Calculated properties

## zinc-blende GaAs (F-43m, no. 216), (H(i) + v(As)) complex, charge +1, spin 1/2, about Cs symmetry, nucleus: As with 4 Ga at 2.44 to 2.48 Å, 2.48 Å from the atom with the most spin, mean of 2 alike
PBEsol on HSE06 geometries results
remark: this charge is never the stable one; the isotropic part lacks core polarization; in a test radical the isotropic part was over 25% off the all-electron value
Fermi contact hyperfine constant of ⁷⁵As: 48.7 MHz
⁷⁵As dipolar hyperfine coupling A_dip (A∥ = A_iso + 2A_dip): 9.32 MHz

## NiAl (Pm-3m, no. 221), free-standing (110) slab, 1.21 nm thick,, 6 layers of atoms, upper face decorated with ordered chlorine adatoms at an areal density of 8.6 nm⁻²
DFT-r2SCAN results
relaxed d_1,2 (top layer = 1): 1.971 Å
relaxed d_2,3 (top layer = 1): 2.044 Å
relaxed d_3,4 (top layer = 1): 2.032 Å

## wurtzite-type AlN with beryllium substituted on 4.17% and silicon on 4.17% of the cation sites, unstressed, disorder represented by a single Al44Be2Si2N48 quasirandom cell
DFT-HSE06 results
remark: the same calculation in r2SCAN+rVV10 missed its lab check
high-frequency dielectric constant perpendicular to the c axis: 4.15
electronic dielectric constant along [0001]: 4.33

## HfCo6Ge6 (P6/mmm, no. 191), structure optimized with r2SCAN
PBEsol + Boltzmann transport with a constant relaxation time results
remark: the same calculation in r2SCAN missed its lab check on Hall coefficients for a constant mean free path; so anisotropic that a polycrystal's value can lie far from the mean
normal Hall coefficient at 295 K (low field along a, negative for n-type conduction): 2.17 ×10⁻¹⁰ m³/C
low-field ordinary Hall coeff. (295 K, B ∥ c, n-type negative): 5.83 ×10⁻¹⁰ m³/C
direction-averaged ordinary low-field Hall coefficient R_H at 295 K (negative for electrons): 3.39 ×10⁻¹⁰ m³/C

## NbSi2(10-10) (P6_422, no. 181), outer planes as cut: Si2/Nb/Si2/Si at depths of 0.0/0.7/1.3/2.0 Å
r2SCAN+rVV10//rev-vdW-DF2 results
remark: not checked against measurements
E_vac − E_F: 4.73 eV
measured: NbSi2 (P6222): work function 4.19 eV (298 K)

## polar orthorhombic (Pca21) HfO2 with Nb on 12.5% of the cation sites and N on 6.25% of the anion sites, stress-free, single Hf28Nb4O60N4 special quasirandom structure, lowest-barrier path found without constraints for polarization reversal in 32 formula units
r2SCAN+rVV10 results
volume per cation site (TS): 32.66 Å³
calculated E_gap (at the transition state): 2.98 eV

## rutile-type TiO2 with 1 Hf substituted for Ti per 8 formula units, stress-free, space group C2/m, the ideal rutile cell's axes a ≤ b
DFT (LDA) results
remark: the same calculation in PBEsol on the r2SCAN+rVV10 structure missed its lab check
a-axis high-frequency permittivity ε_∞: 6.90
high-frequency dielectric constant along b: 6.90
clamped-ion dielectric constant in the c direction: 8.19

## gas-phase dissociation IrCp(CO)(PMe3) → Ir(CO)(PMe3) + Cp
PBE0-D3(BJ)//ωB97X-D3(BJ) results
remark: not checked against measurements
energy required to break the bond at T = 0 K: 3.98 eV

## polar orthorhombic (Pca21) ZrO2 with Y on 6.25% of the cation sites and compensating vacancies on 1.56% of the O sites, (111) film at 0% biaxial strain, one quasi-random Zr30Y2O63 cell, uniform polarization reversal with oxygen crossing the cation planes, through Pbcm
r2SCAN+rVV10 results
mean anion–cation relative displacement: 0.720 Å
average dynamical charge per anion along the switching path: -2.01 e

## reaction Al(C2H5)(acac)* → Al(acac)* + C2H5* on Al-terminated θ-CuAl2(001), acac: acetylacetonate
rev-vdW-DF2 results
remark: this method puts whole depositions too far uphill; the surface itself rearranges
surface reaction energy ΔE, each adsorbate in its own cell: 0.72 eV

## reaction Mo(C6H6)2* → Mo(cyclo[CCHCHCHCHCH])(C6H6)* + H* on Mo(110) precovered with 11.4 O per nm², 1.75 nm² surface supercell
r2SCAN+rVV10//rev-vdW-DF2 results
remark: the same calculation in rev-vdW-DF2 missed its lab check on clean surfaces' barriers; the layer has a lower arrangement that the search missed; the barrier may be too high, as the path starts above the reactants' lowest state; the layer rearranges into a higher form than its reference, and a lower one may exist; it binds differently on the clean surface; the clean surface's cell may differ in width
transition-state energy relative to that on the clean surface, both referenced to the gas phase: 0.67 eV

## C-segregated Cu(111)/Ru(0001) coincidence interface, lowest-energy site, 1 solute atom per 0.72 nm², 13:12 coincidence of surface unit cells, 16.1° in-plane rotation, Ru strained by -2.7% and -2.7%
DFT-r2SCAN results
remark: an idealized interface, with no sites tried inside the Ru
distance between the carbon solute and its closest ruthenium neighbor: 1.96 Å
distance between the carbon solute and its closest copper neighbor: 1.96 Å
Bader charge of the C solute: -0.88 e
volume of the Voronoi polyhedron around the C solute: 8.3 Å³

## surface reaction MoONCl2(ads) → MoOCl2(ads) + N(ads) on the Mo/N termination of β-Mo2N(001)
rev-vdW-DF2 results
remark: this method puts whole depositions too far uphill
surface reaction energy ΔE, each adsorbate in its own cell: 0.23 eV

## N-for-O substitution in amorphous In-Zn oxide with 1 In to every 5 Zn, charge -1, as a nitride ion, with N bonded to Zn at 1.94 Å, Zn at 1.96 Å, In at 2.10 Å, In at 2.14 Å
DFT-r2SCAN results
remark: a learned potential made the glass
highest harmonic vibrational frequency of the defect atoms (host fixed): 632 cm-1
Bader effective charge of that N: -1.50 e

## gas-phase ion-pair formation e⁻ + FeCpH → FeH⁺ + Cp⁻ + e⁻
ωB97M-V//ωB97X-D3(BJ) results
remark: not checked against measurements
0 K thermochemical limit for the reaction: 9.39 eV

## antipolar Pbca ZrO2 (010) slab in vacuum (6 cation layers), indexed with a = 10.1 Å, b = 5.3 Å, c = 5.1 Å, coverage of 5 H2O per 51 Å² on each surface
r2SCAN+rVV10 results
remark: not checked against measurements
⟨M–O⟩ bond length of 3-coordinated surface O atoms: 2.12 Å
⟨q_Bader⟩ of surface O_3c: -1.33 e
avg. M–OH bond length (surface OH, bound to 1 cation): 2.08 Å
mean net Bader charge of OH attached to 1 cation at the surface: -0.69 e
⟨d_M–OH⟩ for surface μ_2-OH: 2.17 Å
average q_Bader of surface OH bound to 2 cations: -0.68 e

## non-crystalline Si3N4 with areal densities of 4.3 fluorine atoms/nm² and 4.3 NH groups/nm², etch step (*N)3SiF + HF(g) + NH3(g) → (*N)2SiF2 + *NH + NH3(g) (HF breaking the Si-N back bond, with NH3 as the proton's relay), Si site with initial bond lengths Si-F 1.58 Å and Si-N 1.73, 1.77, 1.80 Å, breaking the 1.80 Å bond, 1.16 nm² cell
r2SCAN+rVV10 results
remark: its edge-sharing tetrahedra may be unusually reactive; one patch of a glass that a learned potential made; one site of one small amorphous model; the surface is metastable, as it has a lower form
d(Si–F) of the new bond in the product: 1.58 Å
d(N–H) of the new bond in the product: 1.02 Å

## N at the Mo(110)/TiN(111) coincidence interface with Ti-terminated TiN, 1 solute per 0.98 nm², 14:13 surface unit cell match, twist angle 0.8°, TiN strain 0.2% and -2.7%
DFT-PBEsol results
remark: not checked against measurements; an idealized interface, with no sites tried inside the TiN
solute binding energy at the most stable site relative to an interstitial site in bulk Mo, negative if bound: -2.74 eV

## gas-phase dissociative ionization e⁻ + Ti(C5Me5)(OMe) → Ti(OMe) + C5Me5⁺ + 2 e⁻
r2SCAN-D4//ωB97X-D3(BJ) results
remark: not checked against measurements; a ground state's spin is unsure
0 K thermochemical limit for the reaction: 10.79 eV

## gaseous Mg(OH)(OiPr)⁻, doublet, anion of: hydroxo(isopropoxo)magnesium
ωB97X-D3(BJ) results
Hirshfeld charge of the magnesium atom: 0.04 e
Hirshfeld charge on the hydroxyl group: -0.47 e
q_Hirshfeld(OiPr): -0.56 e
unpaired spin population on magnesium from Hirshfeld analysis: 0.90
spin population (Hirshfeld) of the hydroxido ligand: 0.06
Hirshfeld spin population on the isopropoxide ligand: 0.04

## GaN (P6_3mc, no. 186), N-site Te at the (11-20) prism-plane stacking fault, R = 1/2[1-101], q = +1
DFT-r2SCAN results
Bader charge of Te at the site nearest the fault plane: -0.72 e
nearest-neighbor distance of Te on the site nearest the fault plane: 2.439 Å
net atomic charge of Te from Bader analysis, far from the fault: -0.68 e
shortest bond length of Te in the bulk-like region away from the fault: 2.432 Å

## decomposition of surface-bound CH2CHC to surface-bound CHCHC and hydrogen adatom on Rh(211)
harmonic transition-state theory on rev-vdW-DF2 results
remark: this method missed its lab check on barriers
base-10 logarithm of the forward reaction rate constant in s⁻¹ at 200 °C: 10.5
base-10 logarithm of the forward reaction rate constant in s⁻¹ at 300 °C: 11.0
base-10 logarithm of the forward reaction rate constant in s⁻¹ at 400 °C: 11.3
common logarithm of the rate constant of the back reaction in s⁻¹ per site, at 300 °C and unit coverages: 7.7

## O on Sn's site in free-standing monolayer SnO
r2SCAN+rVV10 results
remark: the same atoms are lower as another defect; such values missed their lab check
transition level ε(0/+) measured from the VBM: -0.06 eV
transition level ε(0/+) measured down from the CBM: 3.48 eV
ε(+1/0) − E_vac: -5.92 eV
transition level ε(−/0) measured from the VBM: 1.10 eV
transition level ε(−/0) measured down from the CBM: 2.31 eV
ε(0/-1) − E_vac: -4.75 eV

## silicon (100) surface in the 2×1 reconstruction with one hydrogen atom at each end of every dimer, etch step (*Si)SiH3 → *SiH + SiH2(g) (SiH2 leaving; once the site has reacted with 2 H2), 1.18 nm² supercell
RPBE//r2SCAN+rVV10 results
remark: r2SCAN+rVV10 missed its lab check on barriers; a lower path may exist; the products lie above the transition state; the saddle covers only part of the step
energy barrier: 1.53 eV
overall energy barrier (largest increase from any state to a subsequent one, including desorption): 2.02 eV

## gas-phase dissociative electron attachment e⁻ + Si(nPr) → Si + nPr⁻
PBE0-D3(BJ)//ωB97X-D3(BJ) results
remark: not checked against measurements
0 K thermochemical limit for the reaction: 2.99 eV

## amorphous In-Ga-Zn-O (In:Ga:Zn = 5:1:6), Zn atom (bonded to 4 O; to 5 O without the defect; 3.99 Å from the defect) at interstitial H (charge -1; as H on metal; nearest metals Zn at 1.9 Å, In at 2.0 Å, In at 2.2 Å, Zn at 3.2 Å and Ga at 3.3 Å)
DFT-r2SCAN results
remark: not checked against measurements; a learned potential made the glass; usually not the lowest form at this charge; without the cell's charged background, about 0.2 eV higher per unit of positive charge; with the core hole its sign may differ
initial-state Zn 1s binding energy relative to the average for zinc in the defect-free film: -0.02 eV
initial-state contribution to the Zn 1s binding energy shift, referenced to the same atom with no defect present: -0.14 eV

## low-density non-crystalline InGaZnO4 (mass density 5.53 g/cm³), O atom (neighbours Ga at 1.84 Å (which has 4 O), Zn at 1.98 Å (4 O), In at 2.17 Å (5 O), Ga at 2.27 Å (5 O)), pristine structure from quench run 1, 1 eV line broadening, absolute energy scale set by the measured peak of ZnO
LAK with a full core hole on r2SCAN geometries results
remark: such values missed their lab check; a learned potential made the glass
O K-edge onset energy (σ = 0.25 Mb): 532.14 eV
O K-edge XAS centroid (528–548 eV): 538.96 eV
1st peak energy in O K-XANES (of 3 peaks): 533.6 eV
energy of the 2nd of 3 peaks in the O K-edge XANES: 538.9 eV
energy of the 3rd of 3 peaks in the O K-edge XAS spectrum: 542.7 eV

## post-reaction complex for the gas-phase ligand metathesis TaF5 + Si2H6 → TaHF4 + SiH3SiH2F, S = 0
ωB97M-V//ωB97X-D3(BJ) results
remark: not checked against measurements
enthalpy at 298 K with respect to the infinitely separated reactants: 18.1 kJ mol⁻¹

## IrAl (Pm-3m, no. 221), random substitution of iridium by aluminum, c = 6.1/100 per lattice site, or 12% relative to Ir sites only
r2SCAN on PBEsol geometries results
approximate Ir share of the projected DOS at the Fermi level: 97 %
approximate Al share of the projected DOS at the Fermi level: 3 %

## amorphous oxide of In and Zn in the atomic ratio 1:1, In atom (neighbours O at 2.10, 2.11, 2.12, 2.13 and 2.16 Å; H at 2.09 Å; nearest metal Zn at 3.10 Å; 2.09 Å from the defect) at interstitial H (charge 0; as H on metal; nearest metals Zn at 1.7 Å, In at 2.1 Å, Zn at 2.4 Å, Zn at 2.9 Å and In at 3.0 Å)
LAK on r2SCAN geometries results
remark: a learned potential made the glass; the structure isn't a minimum in HSE06; the isotropic part lacks core polarization; this form is never the stable one in HSE06
¹¹⁵In hyperfine tensor average (A_xx + A_yy + A_zz)/3: -182 MHz
weakest principal hyperfine coupling to the indium-115 nucleus: -158 MHz
second-strongest principal hyperfine coupling to the indium-115 nucleus: -194 MHz
largest-magnitude eigenvalue of the In-115 hyperfine matrix: -195 MHz

## gas-phase ion-pair formation e⁻ + Cu(acac)(C2H4) → Cu(C2H4)⁺ + acac⁻ + e⁻, acac: acetylacetonato
PBE0-D3(BJ)//ωB97X-D3(BJ) results
remark: not checked against measurements
0 K thermochemical limit for the reaction: 7.91 eV

## C11b MoSi2, Si(Mo) defect
DFT-r2SCAN results
remark: not checked against measurements
V_rel: 3.6 Å³
dE_f/dε for biaxial strain in the (001) plane, tension positive: -201 meV/%
∂E_form/∂ε for [100] uniaxial loading with free lateral relaxation, tensile strain positive: -77 meV/%